Calculated properties

1. AuCsF6Rb (Cm), biaxially strained by +3% in the (010) plane: PET-MAD-S 1.6 (machine-learned potential) atomic volume 18.4 Å³/atom
2. Ca2Cu3Sb (R-3m), same cell size and shape as Ca2Pd3Sb: r2SCAN meta-GGA DOS near E_F (about ±0.2 eV) 0.483 states/eV per atom, orientationally averaged unscreened plasma frequency 4.373 eV, Drude ħω_p (ab-plane component) 3.615 eV, ω_p ∥ c 5.588 eV, orientation-averaged ρλ product 16.03 10⁻¹⁶ Ω m², resistivity–mean free path product in the basal plane 21.14 10⁻¹⁶ Ω m²
3. Be2MgS2Se (Cc), uniaxial strain ε = -2.4% along [001]: HSE06 hybrid DFT atomic volume 17.5 Å³/atom
4. Co2Ta3W (Fmm2), +1.5% biaxial strain parallel to (001), zero out-of-plane strain: HSE06 hybrid DFT DOS near E_F (about ±0.2 eV) 0.599 states/eV per atom, total energy per atom referenced to zero strain 11.08 meV/atom, mean biaxial stress (tension positive) 7.753 GPa
5. CoMo4Si (I422): HSE06 hybrid DFT DOS near E_F (about ±0.2 eV) 0.708 states/eV per atom
6. ordered Cd0.5Zn0.5Se0.75Te0.25 (R3m): r2SCAN meta-GGA hole effective mass (harmonic mean over directions) 0.265 m₀
7. AsBr4Sb3Te4 (Cm): rVV10 hole effective mass (harmonic mean over directions) 0.769 m₀, polycrystalline shear modulus in the Voigt-Reuss-Hill approximation 11.10 GPa, VRH-averaged elastic modulus E 28.79 GPa, Poisson's ratio (Voigt–Reuss–Hill average) 0.296
8. FeSi (Pm-3m), at 6 GPa: PET-OMAD-S (machine-learned potential) aggregate compressional wave velocity V_P 8.057 km s⁻¹, aggregate shear-wave velocity V_S 4.450 km s⁻¹, θ_D from the mean sound velocity 686.0 K [lab value: FeSi (P213) at ambient pressure: Debye temperature 520 K]
9. Al5As3In2N4 (Cm): GGA-PBEsol calculated VBM–CBM gap 0.00 eV
10. α-O2Pt (P63mc): r²SCAN+D3(BJ) atomic volume 11.7 Å³/atom
11. Ag2AlCu (Pmmm): DFT-LDA atomic volume 14.3 Å³/atom
12. GeHfO8Sn2 (Cmm2): LC-ωPBE calculated VBM–CBM gap 9.35 eV
13. CaF6LiSc (P3): r2SCAN meta-GGA atomic volume 10.5 Å³/atom
14. F2Li2O6SeTe (Cm): SevenNet-l3i5+D3(BJ) (machine-learned potential) atomic volume 14.1 Å³/atom
15. O4PtRu (Cmmm), biaxially strained by +2.4% in the (001) plane: GGA-PBEsol atomic volume 10.9 Å³/atom
16. CaCd3O4 (Cmmm): GGA-PBEsol atomic volume 13.1 Å³/atom